{"compound": "orthorhombic Sc₃PtZn", "space_group": "Cmcm", "method": "r²SCAN", "Sc 3d orbital occupancy per atom": 1.9, "centroid of the occupied Sc 3d PDOS (EF = 0) [eV]": -1.73, "Pt 5d orbital occupancy per atom": 9.0, "centroid of the occupied Pt 5d PDOS (EF = 0) [eV]": -3.77, "Zn 3d orbital occupancy per atom": 9.9, "centroid of the occupied Zn 3d PDOS (EF = 0) [eV]": -7.43}
{"compound": "orthorhombic Ti₆TaNb₂", "space_group": "Ibam", "method": "r²SCAN", "Ti 3d orbital occupancy per atom": 2.9, "centroid of the occupied Ti 3d PDOS (EF = 0) [eV]": -1.47, "Ta 5d orbital occupancy per atom": 4.1, "centroid of the occupied Ta 5d PDOS (EF = 0) [eV]": -1.84, "Nb 4d orbital occupancy per atom": 4.4, "centroid of the occupied Nb 4d PDOS (EF = 0) [eV]": -1.86}
{"compound": "monoclinic Li₄PtTiO₆", "space_group": "C2", "method": "r²SCAN", "Pt 5d orbital occupancy per atom": 7.7, "band center ε_5d − E_VBM of occupied Pt states [eV]": -3.76, "Ti 3d orbital occupancy per atom": 2.0, "band center ε_3d − E_VBM of occupied Ti states [eV]": -3.98, "O 2p orbital occupancy per atom": 5.1, "band center ε_2p − E_VBM of occupied O states [eV]": -3.14}
{"compound": "FeRhPt2", "space_group": "P4/mmm", "method": "r²SCAN", "Fe 3d orbital occupancy per atom": 6.4, "centroid of the occupied Fe 3d PDOS (EF = 0) [eV]": -3.99, "Rh 4d orbital occupancy per atom": 8.3, "centroid of the occupied Rh 4d PDOS (EF = 0) [eV]": -2.69, "Pt 5d orbital occupancy per atom": 8.9, "centroid of the occupied Pt 5d PDOS (EF = 0) [eV]": -3.82}
{"compound": "schneiderhöhnite (Fe₄As₅O₁₃)", "method": "r²SCAN+U", "O 2p orbital occupancy per atom": 5.1, "band center ε_2p − E_VBM of occupied O states [eV]": -4.20}
{"compound": "tetragonal Ca₂Au₃ZnGe₄", "space_group": "P4̄m2", "method": "r²SCAN", "Ge 4p orbital occupancy per atom": 3.3, "centroid of the occupied Ge 4p PDOS (EF = 0) [eV]": -3.29}
{"compound": "tetragonal CsEu₂Cl₅", "space_group": "I4/mcm", "method": "r²SCAN+rVV10", "Cs 5p orbital occupancy per atom": 6.0, "band center ε_5p − E_VBM of occupied Cs states [eV]": -9.70, "Eu 5d orbital occupancy per atom": 0.9, "band center ε_5d − E_VBM of occupied Eu states [eV]": -5.54, "Eu 4f orbital occupancy per atom": 7.0, "band center ε_4f − E_VBM of occupied Eu states [eV]": -0.08}
{"compound": "tetragonal Pd₇InSb₂P₂", "space_group": "I4/mmm", "method": "r²SCAN", "Sb 5s orbital occupancy per atom": 1.8, "centroid of the occupied Sb 5s PDOS (EF = 0) [eV]": -9.18, "Sb 5p orbital occupancy per atom": 3.1, "centroid of the occupied Sb 5p PDOS (EF = 0) [eV]": -3.19, "P 3p orbital occupancy per atom": 3.4, "centroid of the occupied P 3p PDOS (EF = 0) [eV]": -4.03}
{"compound": "tetragonal NbCuGa", "space_group": "I4/mmm", "method": "r²SCAN", "Nb 4d orbital occupancy per atom": 4.3, "centroid of the occupied Nb 4d PDOS (EF = 0) [eV]": -1.92, "Cu 3d orbital occupancy per atom": 9.7, "centroid of the occupied Cu 3d PDOS (EF = 0) [eV]": -3.25, "Ga 4s orbital occupancy per atom": 1.1, "centroid of the occupied Ga 4s PDOS (EF = 0) [eV]": -7.03}
{"compound": "cubic Sr₃Cu₄Ga₄", "space_group": "I4̄3m", "method": "r²SCAN", "Cu 3d orbital occupancy per atom": 9.7, "centroid of the occupied Cu 3d PDOS (EF = 0) [eV]": -3.23, "Ga 4s orbital occupancy per atom": 1.5, "centroid of the occupied Ga 4s PDOS (EF = 0) [eV]": -6.20, "Ga 4p orbital occupancy per atom": 2.8, "centroid of the occupied Ga 4p PDOS (EF = 0) [eV]": -1.96}
{"compound": "monoclinic MgMnV₂O₆", "space_group": "Cm", "method": "r²SCAN+U", "Mn 3d orbital occupancy per atom": 5.2, "band center ε_3d − E_VBM of occupied Mn states [eV]": -2.66, "V 3d orbital occupancy per atom": 2.9, "band center ε_3d − E_VBM of occupied V states [eV]": -3.58, "O 2p orbital occupancy per atom": 5.1, "band center ε_2p − E_VBM of occupied O states [eV]": -3.99}
{"compound": "La6BiS4", "space_group": "Cmcm", "method": "r²SCAN+rVV10", "La 5d orbital occupancy per atom": 2.1, "centroid of the occupied La 5d PDOS (EF = 0) [eV]": -2.70, "La 4f orbital occupancy per atom": 0.2, "centroid of the occupied La 4f PDOS (EF = 0) [eV]": -2.24, "Bi 6s orbital occupancy per atom": 1.6, "centroid of the occupied Bi 6s PDOS (EF = 0) [eV]": -10.97}